Computed values

We ran HSE06 hybrid DFT on substitutional Sr on the Pb site in tetragonal lead(II) titanate (P4mm) and found that its distance from the Sr atom to its nearest neighbour, O (charge 0) is 2.57 Å and its displacement of the Sr atom from the lattice site (charge 0) is 0.13 Å.
When Ga randomly substituted for Cu in cubic copper (Fm-3m) (2.9 per 100 lattice sites) is calculated with GGA-PBEsol, the typical distance from Ga to the nearest Ga is 3.96 Å, the typical distance from Ga to the nearest Cu is 2.52 Å and the typical distance from Cu to the nearest Cu is 2.51 Å.
When a stepped Pt(100) surface with a single Ta adatom at a close-packed step is calculated with GGA-PBEsol (remark: the same calculation in r2SCAN+rVV10 missed its lab check on metal adatoms; the adatom is metastable, as it's lower once it enters or rearranges the surface), the adsorption energy at the step's foot, from the free atom (negative if bound) is -10.508 eV.
We ran r2SCAN+rVV10 on the reaction Si-CH3 + H2S → Si-SH + CH4 of one molecule with one Si-CH3 bond in a-SiC:H (42 at.% H, Si₄₀C₄₄H₆₀) (at one 1.87 Å bond picked for a low transition state, with the attacked Si bonded to 1 H and 3 C, and the leaving C to 3 H and 1 Si at angles of 107°, 112° and 114° to the bond) (remark: this method missed its lab check on reaction energies; the glass is a bond-switching model) and found that its free energy of reaction (each gas at 1 bar, with the by-product removed to the gas, 25 °C) is -0.70 eV, its free energy of reaction (each gas at 1 bar, with the by-product removed to the gas, 400 °C) is -0.64 eV and its free energy of reaction (each gas at 1 bar, with the by-product removed to the gas, 900 °C) is -0.55 eV.
We ran HSE06 hybrid DFT on substitutional Sr on the Ga site in corundum-type gallium sesquioxide and found that its distance from the Sr atom to its nearest neighbour, O (charge +3) is 2.27 Å, its displacement of the Sr atom from the lattice site (charge +3) is 0.68 Å, its distance from the Sr atom to its nearest neighbour, O (charge +1) is 2.24 Å, its displacement of the Sr atom from the lattice site (charge +1) is 0.55 Å, its distance from the Sr atom to its nearest neighbour, O (charge -1) is 2.20 Å and its displacement of the Sr atom from the lattice site (charge -1) is 0.40 Å.
When a vacancy–Si defect pair (Va_{As}–Si_{Ga}) in CuAu-I ordered In₀.₅Ga₀.₅As (P-4m2) (In and Ga in alternate (001) planes (the real alloy is mostly random), charge 0, Cs symmetry, local vibrational mode: the 2nd highest of 3) is calculated with r2SCAN meta-GGA, the isotope shift of the harmonic wavenumber (³⁰Si in place of ²⁸Si at the defect's Si) is -6.8 cm-1.
We ran r2SCAN meta-GGA on an O atom (bonded to 2 In and 2 Zn; 3.12 Å from the defect) at an O vacancy holding one H (charge -1; as H on metal; the missing O was bonded to 4 In; nearest metals In at 1.9 Å, In at 2.0 Å, In at 2.3 Å, In at 2.9 Å and Zn at 3.7 Å) in non-crystalline In-Zn oxide of metal composition In:Zn = 5:1 (remark: not checked against measurements; a learned potential made the glass; it may ionize in a larger cell; metals trap two of the electrons, and in HSE06 such forms are almost never as stable as charge +1; without the cell's charged background, about 0.2 eV higher per unit of positive charge; with the core hole its sign may differ) and found that its initial-state O 1s binding-energy shift (relative to its element's mean in the defect-free film) is 0.17 eV and its initial-state O 1s binding-energy shift (relative to the same atom without the defect) is 0.11 eV.
When Ni(dmap)2 adsorbed on Al/Ni-terminated NiAl(110) precovered with 11.0 H per nm² (1.64 nm² cell, dmap: 1-dimethylamino-2-propoxide) is calculated with r2SCAN+rVV10//rev-vdW-DF2 (remark: the same calculation in rev-vdW-DF2 missed its lab check on clean surfaces), the adsorption energy (negative if bound) is -2.32 eV and the change in adsorption energy from the clean surface (positive if weaker) is 0.18 eV.
When the gas-phase reaction TiEt4 → TiHEt3 + C2H4 is calculated with ωB97M-V//PBE0-D3(BJ) (remark: not checked against measurements), the Gibbs energy of reaction at 700 K and 1 bar is 28 kJ/mol.
We ran rev-vdW-DF2 on Cr/H/Si(100)-(2×1) (single Cr adatom, one H per dimer atom) (remark: the same calculation in r2SCAN+rVV10 missed its lab check on barriers; the adatom is metastable, as it's lower once it enters or rearranges the surface; it lies within the top layers, so is no ordinary adatom; assumes that the spin changes freely along the path) and found that its hopping diffusion barrier in the easiest direction is 0.515 eV.
When an O–Al defect pair (O_{N}–Al_{B}) in h-boron nitride (at the measured lattice, charge +1, atom: N with 2 B at 1.40 to 1.42 Å and 1 Al at 1.74 Å, 1.7 Å from the defect) is calculated with r2SCAN ΔSCF (remark: such values missed their lab check), the core-level N 1s binding-energy shift (relative to the perfect crystal) is -0.28 eV, the initial-state part of the N 1s shift (relative to the perfect crystal) is -0.28 eV and the final-state (screening) part of the N 1s shift (relative to the perfect crystal) is 0.00 eV.
When an In atom (bonded to 5 O; 2.93 Å from the defect) at interstitial H (charge +1; as a hydroxyl; nearest metals In at 2.6 Å, In at 2.6 Å, In at 2.7 Å, In at 2.7 Å and In at 2.8 Å) in amorphous In-Ga-Zn-O (In:Ga:Zn = 5:1:3) is calculated with r2SCAN meta-GGA (remark: such values missed their lab check, which had only other elements; a learned potential made the glass), the quadrupole coupling C_Q of ¹¹⁵In is 283 MHz and the field-gradient asymmetry η is 0.31.
When substitutional Os on the Si site in 4H-carborundum (4H polytype, charge 0, on the Si site with 4 C at 1.89 to 1.90 Å, atom: Si with 4 C at 1.86 to 1.89 Å, 3.1 Å from the defect) is calculated with PBEsol ΔSCF on r2SCAN geometries (remark: such values missed their lab check; the frozen core may make Si's shifts 10 to 20% too large), the core-level Si 2p binding-energy shift (relative to the same site in the perfect crystal) is -0.14 eV and the core-level Si 2p binding-energy shift (relative to the mean over Si's sites in the perfect crystal) is -0.16 eV.
When the transition state of the gas-phase protolysis SiBr4 + CH3SH → SiBr3SCH3 + HBr (singlet path) is calculated with ωB97X-D3(BJ), the magnitude of the imaginary frequency is 373 cm-1 and the total Hirshfeld charge on the first reactant's atoms is -0.32 e.
We ran ωB97M-V//ωB97X-D3(BJ) on the gas-phase reaction Ir(CH₃O)F₅ + CH₃OH → Ir(CH₃O)₂F₄ + HF (remark: this method missed its lab check on activation energies; one step's saddle wasn't found in DFT; strong spin-orbit coupling is left out) and found that its transition-state enthalpy at 298 K (relative to the separated reactants, quartet path, step 2 of 2) is 52.1 kJ/mol.
We ran DD-r2SCAN on interstitial Fe in monoclinic HfO2 (P21/c) (in its lowest form at each charge) (remark: the supercell may bias an open shell's anisotropy; not checked against measurements) and found that its lowest principal value of the elastic dipole (positive if it expands the crystal) (charge +3, Fermi level at the valence band top) is 1.4 eV, its middle principal value of the elastic dipole (positive if it expands the crystal) (charge +3, Fermi level at the valence band top) is 9.0 eV and its highest principal value of the elastic dipole (positive if it expands the crystal) (charge +3, Fermi level at the valence band top) is 18.7 eV.
When the etch step (*O)3Si(OH) + HF(g) + H2O(g) → (*O)2SiF(OH) + *OH + H2O(g) (HF breaking the Si-O back bond, with H2O as the proton's relay) on amorphous SiO2 with 4.1 OH per nm² (at a site where one Si atom starts bonded to O at 1.60, O at 1.63, O at 1.64, O at 1.64 Å, 1.45 nm² cell) is calculated with RPBE//r2SCAN+rVV10 (remark: r2SCAN+rVV10 missed its lab check on barriers; a higher saddle may lie on the way; one patch of a glass that a learned potential made; one site of one small amorphous model; the surface is metastable, as it has a lower form), the activation barrier (from the adsorbed state) is 1.45 eV, the transition-state energy (relative to the separated reactants) is 0.67 eV and the reverse barrier (from the adsorbed products) is 0.70 eV.
When substitutional Sr on the Hf site in ordered Hf₀.₅Zr₀.₅O₂ (Pc) (polar orthorhombic phase, Hf and Zr in alternate (001) planes, charge -1, spin 1/2, about C1 symmetry, nucleus: O with 1 Hf at 2.08 Å, 1 O at 2.08 Å, 1 Zr at 2.10 Å and 1 Sr at 2.34 Å, with the most spin) is calculated with HSE06 hybrid DFT (remark: this charge is never the stable one), the isotropic ¹⁷O hyperfine coupling a is -54.8 MHz, the axial ¹⁷O hyperfine coupling b (A∥ = a + 2b) is -96.7 MHz, the quadrupole coupling eQVzz/h of ¹⁷O is -10.0 MHz, the field-gradient asymmetry η is 0.38, the net spin on the atom (in its Voronoi cell) is 0.599 electrons and the net s spin on the atom (in its PAW sphere) is 0.011 electrons.
When a single Au atom adsorbed on clean MgO(100) is calculated with transition-state theory on PBEsol with r2SCAN+rVV10's prefactor (remark: the same calculation in r2SCAN+rVV10 missed its lab check on barriers), the rate per path of hopping in the easiest direction (25 °C) is 3.7e+06 s⁻¹, the rate per path of hopping in the easiest direction (100 °C) is 4.1e+07 s⁻¹, the rate per path of hopping in the easiest direction (250 °C) is 6.3e+08 s⁻¹ and the rate per path of hopping in the easiest direction (400 °C) is 2.9e+09 s⁻¹.
We ran r2SCAN+rVV10 on a shorted capacitor of wurtzite Al0.67Sc0.33N (0001) on Mo(110) and under W(110) (8 cation planes thick, ordered alloy with zigzag chains of the rarer cation, bcc Mo and bcc W strained to fit the film, abrupt single-domain model) (remark: not checked against measurements) and found that its difference between the polarities in the two interfaces' mean electron barrier (polarized up minus down) is 0.11 eV, its energy difference between the polarities (polarized up minus down) is -0.21 J/m² and its voltage on the top electrode that makes both polarities equally stable (to first order) is 0.10 V.
When a H–vacancy defect pair (Hᵢ–Va_{Si}) in β-trisilicon tetranitride (P6₃/m) (net spin 1 μB at charge -2 and 0 μB at charge -3) is calculated with HISS (remark: one charge is never the lowest (negative U); this method missed its lab check), the transition level above valence band (-2/-3) is 2.84 eV and the transition level below conduction band (-2/-3) is 3.79 eV.
When a single Mn atom adsorbed on clean TaC(100) is calculated with r2SCAN+rVV10 (remark: this method missed its lab check on metal adatoms), the adsorption energy from the free atom (negative if bound) is -2.161 eV.
When Pca2₁ Hf₀.₅Zr₀.₅O₂ with 6.25% Mg on cation sites, compensated by vacancies on 3.12% of O sites ((111) film at -2% biaxial strain, one quasi-random Hf15Zr15Mg2O62 cell, uniform polarization reversal with oxygen crossing the cation planes, through Pbcm) is calculated with HSE06 on r2SCAN+rVV10 geometries, the calculated band gap (at the transition state) is 5.0 eV.
When the dissociation of adsorbed SiHF into adsorbed SiF and adsorbed H on the Si-terminated (021) surface of ZrSi₂ (c < a < b setting) is calculated with harmonic transition-state theory on optB88-vdW//rev-vdW-DF2 (remark: the same calculation in rev-vdW-DF2 missed its lab check on barriers; the barrier may be too low, as DFT didn't follow the whole path), the log10 of the forward rate constant in s⁻¹ (200 °C) is 10.7, the log10 of the forward rate constant in s⁻¹ (300 °C) is 11.0, the log10 of the forward rate constant in s⁻¹ (400 °C) is 11.3 and the log10 of the backward rate constant in s⁻¹ (300 °C, per site at unit coverages) is 6.5.
We ran DD-r2SCAN on a vacancy–C defect pair (Va_{O}–C_{Al}) in α-aluminum(III) oxide (R-3c) (net spin 0 μB at charge +3 and 1 μB at charge +2, in a metastable form at charge +3) (remark: one charge is never the lowest (negative U)) and found that its transition level above valence band (+3/+2) is 4.25 eV and its transition level below conduction band (+3/+2) is 5.90 eV.
We ran PW6B95-D3(BJ) on a saddle from the learned potential OrbMol-v2 on the gas-phase reaction Ta(CH₃)₃Cl₂ + N₂H₄ → Ta(NH₂NH)(CH₃)₃Cl + HCl (remark: not checked against measurements; DFT didn't confirm this saddle) and found that its transition-state electronic energy relative to the separated reactants (singlet path, step 1 of 2) is -10.0 kJ/mol.
When a Zn atom (bonded to 3 O; to 4 O without the defect; 2.26 Å from the defect) at an O vacancy holding one H (charge -1; as H on metal; the missing O was bonded to 1 In and 3 Zn; nearest metals Zn at 1.5 Å, Zn at 1.9 Å, In at 2.2 Å, Zn at 2.7 Å and Zn at 2.9 Å) in non-crystalline In-Zn oxide of metal composition In:Zn = 1:3 is calculated with r2SCAN meta-GGA (remark: such values missed their lab check; a learned potential made the glass; it may ionize in a larger cell; metals trap two of the electrons, and in HSE06 such forms are almost never as stable as charge +1), the quadrupole coupling C_Q of ⁶⁷Zn is 45.1 MHz and the field-gradient asymmetry η is 0.56.
When the band of the wag of NH2 bonded to two Ir (the lower in wavenumber of 2 such; one mode per cell) at the reacting site after the step N2H4 → NH2* + NH2* (N2H4 dissociates at its N-N bond) on adsorbate-free Ir(111) (1.0 nm² cell) is calculated with GGA-PBEsol (remark: such values missed their lab check in r2SCAN+rVV10; the product may have lower forms), the harmonic wavenumber is 789 cm-1.
We ran r2SCAN meta-GGA on an As dangling bond with one As, one Ga and one In back-bond near the Al₂O₃/As-terminated In₀.₅Ga₀.₅As(001) interface (1.4 Å into the In0.5Ga0.5As from interface 2, the lower As-terminated (001) face of In0.5Ga0.5As against Al2O3, total charge 0, reaction: among the atoms of As-Cl + H2O, a step that breaks As-Cl, Al-O, Al-O and O-H and forms As-O, O-H, O-Al, Al-Cl and Al-O) (remark: one path at one site in one model; an end point may not be fully relaxed; the path dips below its start; not checked against measurements) and found that its reaction energy (final less initial state) is 1.36 eV.
When an O atom (bonded to 1 In and 3 Zn at 1.94 to 2.13 Å) in amorphous In-Zn oxide (In:Zn = 1:5) (defect-free, quenched sample 4) is calculated with LAK on r2SCAN geometries (remark: such values missed their lab check; a learned potential made the glass), the quadrupole coupling C_Q of ¹⁷O is 1.72 MHz.
We ran HSE06 on r2SCAN geometries on an O atom (bonded to 3 In and 1 Zn; 3.08 Å from the defect) at interstitial H (charge -1; as a hydroxyl; nearest metals Zn at 2.3 Å, In at 2.5 Å, Zn at 2.5 Å, Zn at 2.7 Å and In at 3.0 Å) in non-crystalline In-Zn oxide of metal composition In:Zn = 1:1 (remark: such values missed their lab check; a learned potential made the glass; it may ionize in a larger cell; metals trap two of the electrons, and in HSE06 such forms are almost never as stable as charge +1; includes a lasting rearrangement of the glass) and found that its quadrupole coupling C_Q of ¹⁷O is 1.67 MHz.
When a C atom (bonded to N and 3 C; one of 2 alike) of intact adsorbed SiH2(NHtBu)2 on surface-hydroxylated m-ZrO₂(-111) (4.5 OH_br/nm²) (coverage 0.75 per nm²) is calculated with r2SCAN ΔSCF on r2SCAN+rVV10 geometries (remark: not checked against measurements; a bond of the surface opens), the core-level C 1s binding-energy shift (relative to C bonded to N and 3 C in gaseous SiH2(NHtBu)2) is -0.79 eV, the initial-state part of the C 1s shift (relative to C bonded to N and 3 C in gaseous SiH2(NHtBu)2) is 0.25 eV and the final-state (screening) part of the C 1s shift (relative to C bonded to N and 3 C in gaseous SiH2(NHtBu)2) is -1.04 eV.